DFT results

Task: estimate the r²SCAN result for ZnMoF6 (P4/mmm) (P4/mmm order with 67% unlike pairs) (remark: doubtful).
Answer: calculated band-gap energy 0.4 eV

Task: estimate the evGW0@r2SCAN result for Pb2CdS2Se (#44) (+2.25% shear strain between [001] and [100]).
Answer: calculated band-gap energy 1.2 eV

Q: What does GW (G0W0@PBEsol) give for TiSi2O6 (#5)?
A: The calculated band-gap energy is 7.3 eV.

Q: What does r2SCAN+rVV10 give for C10HgMn2O10 (P-1) (at 3 GPa)?
A: The calculated band-gap energy is 3.2 eV.

Q: What does LDA give for Cd4SnSe2Te3 (#160) (on the lattice of Pb4SnSe2Te3)?
A: The calculated band-gap energy is 0.0 eV.

Q: What does optB88-vdW give for Sn3CdS4 (#221) (-2.4% biaxial strain in the (001) plane)?
A: The calculated band-gap energy is 0.0 eV.

Q: What does HSE03 give for InAl2GaSb3As (#6) (+2% biaxial strain in the (001) plane) (remark: doubtful: the gap is so narrow that the bands may be crossed or inverted)?
A: The calculated band-gap energy is 0.1 eV.

Task: estimate the r²SCAN result for YLuAu6 (#25).
Answer: calculated band-gap energy 0.0 eV

Q: What does LDA give for Sc2HfIn (#123)?
A: The calculated band-gap energy is 0.0 eV.

Q: What does PBEsol give for InGa2B2P5 (#160) (remark: doubtful: the gap is so narrow that the bands may be crossed or inverted)?
A: The calculated band-gap energy is 0.0 eV.

Task: estimate the rev-vdW-DF2 result for CuO (#64).
Answer: calculated band-gap energy 0.0 eV

Task: estimate the LDA result for YSc2Al2N5 (#160) (-3% biaxial strain in the (0001) plane).
Answer: calculated band-gap energy 0.0 eV

Task: estimate the HSE06 result for Y4SiO8 (#12).
Answer: calculated band-gap energy 5.1 eV

Q: What does LDA give for α-KrF2 (#139) (at 1 GPa)?
A: The calculated band-gap energy is 2.5 eV.

Task: estimate the r2SCAN0 result for PbZrP2O8 (C2/m).
Answer: calculated band-gap energy 6.9 eV

Task: estimate the MVS result for Zr4HfAlN6 (C2/m) (-1% biaxial strain in the (001) plane).
Answer: calculated band-gap energy 0.0 eV

Task: estimate the TPSS result for CsOsF6 (R-3m) (+0.5% uniaxial strain along [1-100]).
Answer: calculated band-gap energy 1.8 eV

Task: estimate the HSE12s result for Sr2TaNbN2O4 (#100).
Answer: calculated band-gap energy 2.8 eV

Q: What does HSE06 give for Hf4Zn2Cd5 (#10)?
A: The calculated band-gap energy is 0.0 eV.

Task: estimate the OFR2 result for Zr3TaSe8 (R-3m).
Answer: calculated band-gap energy 0.0 eV

Q: What does rMS-RPBEl give for In6P4AsSb (#156) (-2% biaxial strain in the (0001) plane)?
A: The calculated band-gap energy is 0.0 eV.

Task: estimate the PBEsol+DMFT result for Co3Cu3Sn2 (#6).
Answer: calculated band-gap energy 0.0 eV

Task: estimate the LDA result for TiMn (#129).
Answer: calculated band-gap energy 0.0 eV

Task: estimate the PBEsol+DMFT result for CoFe3N4 (#38).
Answer: calculated band-gap energy 0.0 eV